r2SCAN run on tetragonal MnCo2Ga3 (space group P4/mmm), neutral Mn vacancy, Mn-rich growth conditions finished: E_f = 0.76 eV
r2SCAN run on Zr3SbN (space group Cmcm), neutral N vacancy, N-rich finished: E_f = 3.85 eV
r2SCAN+rVV10 run on triclinic KBiCu2S3 (space group P-1), neutral Bi vacancy, Bi-rich growth conditions finished: E_f = 1.58 eV
r2SCAN run on CeCoAl (space group C2/m), neutral Co vacancy, Co-rich finished: E_f = 1.01 eV
r2SCAN run on monoclinic Pb2Ti3O8 (space group C2/m), neutral O vacancy, O-rich growth conditions finished: E_f = 4.74 eV
r2SCAN run on cubic Zr3Ni3Sb4 (space group I-43d), neutral Ni vacancy, Ni-rich growth conditions finished: E_f = 1.19 eV
r2SCAN run on cubic Mn3Co4Ge (space group Im-3m), neutral Co vacancy, Co-rich growth conditions finished: E_f = 2.09 eV
r2SCAN run on orthorhombic Ag2GeS3 (space group Cmc21), neutral Ag vacancy, Ag-rich growth conditions finished: E_f = 0.85 eV
r2SCAN run on orthorhombic perovskite BiInO3 (space group Pna21), neutral Bi vacancy, Bi-rich growth conditions finished: E_f = 5.48 eV
r2SCAN run on wurtzite-derived Zn3MoN4, neutral N vacancy, N-rich growth conditions finished: E_f = 2.82 eV
r2SCAN run on orthorhombic SrPdTl2 (space group Cmcm), neutral Sr vacancy, Sr-rich growth conditions finished: E_f = 2.37 eV
r2SCANh run on monoclinic Y6GaSe5 (space group C2/m), neutral Ga vacancy, Ga-rich growth conditions finished: E_f = 2.85 eV
r2SCAN run on tetragonal UPd5Al2 (space group I4/mmm), neutral Al vacancy, Al-rich growth conditions finished: E_f = 2.25 eV
r2SCAN run on ScPd2Si (space group Pnma), neutral Pd vacancy, Pd-rich finished: E_f = 2.22 eV
r2SCAN+U run on cubic Mg6VO8 (space group Fm-3m), neutral vanadium vacancy, V-rich growth conditions finished: E_f = 9.08 eV
HSE06+D3 run on trigonal Bi2Ge2S5 (space group P-3m1), neutral S vacancy, S-rich growth conditions finished: E_f = 1.56 eV